r2SCAN+rVV10 run on AuI2 in P-1, No. 2 finished: density = 7.32 g/cm³, energy above competing phases = 14 meV/atom, cohesive energy = 2.27 eV/atom
r2SCAN+rVV10 run on LiMgPdSn in F-43m, No. 216 finished: density = 6.38 g/cm³, energy above competing phases = -38 meV/atom, cohesive energy = 3.44 eV/atom, states at Fermi level = 0.26 per eV per atom
DFT (r2SCAN) run on CoNb3 in Pm-3n, No. 223 (remark: the magnetic order is undecided) finished: magnetic moment = 0.00 μB/atom
r2SCAN+U run on Cu2O5Sc2 in Pna21, No. 33 finished: largest atomic moment = 0.67 μB, magnetisation = 0.00 T, lead of parallel spins over the best other order = -1 meV per magnetic atom
hybrid DFT (HSE06) run on CaO3Zn2 in Cmc21, No. 36 finished: calculated least direct gap = 3.46 eV
DFT (r2SCAN) run on SrZn5(100) in Pnma, No. 62 finished: surface energy = 0.87 J/m2
DFT (r2SCAN) run on PbSe4Tl2Zr in C2/c, No. 15 finished: magnetic moment = 0.00 μB/atom
DFT (r2SCAN) run on N6Nb2Pm3(001) in I4/mmm, No. 139 finished: work function = 2.84 eV
r2SCAN+rVV10 run on BaGe2P2 in P42mc, No. 105 finished: formation energy = -0.64 eV/atom
r2SCAN+D4 run on ClGe in R-3m, No. 166 finished: magnetic moment = 0.00 μB/atom
DFT (r2SCAN) run on C4CoSc3 in Immm, No. 71 finished: shear modulus = 132 GPa, Young's modulus = 318 GPa
MPB, on r2SCAN with the gap of HSE06 run on Ba2N8Si5 in Pmn21, No. 31 finished: least pitch of two waveguides at 532 nm = 841 nm
PBEsol, with HSE06's band energies run on calcium fluorotitanate (CaTiF6) in Fm-3m, No. 225 finished: acoustic phonons' share of the holes' resistance, to the nearest 5% = 5 %, momentum relaxation time of holes = 2 fs, hole mobility along c, where the crystal is tetragonal, trigonal or hexagonal = 1 cm²/(V s), hole mobility from full matrix elements, along the best axis = 1 cm²/(V s), size of the Seebeck coefficient with 10¹⁸ holes per cm³, by that model = 790 μV/K, holes' density-of-states mass on HSE06's bands = 16.29 mₑ
r2SCAN+rVV10 run on CaIn4Y3(01-15) in R-3m, No. 166 finished: surface energy = 1.10 J/m2
DFT (r2SCAN) run on Co6Mn5Si(100) in Immm, No. 71 finished: work function = 4.47 eV
r2SCANh run on Na2O7Si2Zn2 in Ama2, No. 40 finished: static dielectric constant = 6.8
hybrid DFT (HSE06) run on KMgP in P4/nmm, No. 129 finished: calculated band gap = 2.50 eV
r2SCAN+rVV10 run on PSbSr2Zn(10-11) in P-6m2, No. 187 finished: surface energy = 0.42 J/m2
optB86b-vdW run on O3SbTl in R-3, No. 148 finished: magnetic moment = 0.00 μB/atom
strained cells' levels (r2SCAN, without spin-orbit coupling) run on BeCdGe2P4 in I-4, No. 82 finished: holes' deformation potential = 2.4 eV
strained cells' stresses (r2SCAN) run on SSe2Zn3 in Cc, No. 9 finished: longitudinal modulus, as AMSET was given it = 114 GPa
DFT (r2SCAN) run on AsScTi in I4/mmm, No. 139 finished: bulk modulus = 112 GPa
r2SCAN with independent particles and HSE06's gap run on La2O5Zn2 in Pnma, No. 62, gap: HSE06, wavelength: 589, thickness: 500 finished: spread of the onset of absorption between polarisations = 0.27 eV, absorption coefficient at 589 nm = 0.00 per μm, limiting solar efficiency of a film 500 nm thick = 0.0 %, electronic permittivity by independent particles = 4.07, Abbe number = 35.8
a thermal average over PBEsol's bands (fitted to HSE06's, with spin-orbit coupling) run on defect chalcopyrite mercury gallium sulfide finished: electrons' conductivity mass on HSE06's bands = 0.231 mₑ